First-principles data

## Hf3WSi2C6 (No. 156)
DFT-HSE06 results
N(E) within ~0.4 eV of E_F: 0.250 states/eV per atom

## Sn3Ge3Se5Te (No. 99), (001) in-plane biaxial strain of +1.6%
DFT (LDA) results
calculated E_g: 0.37 eV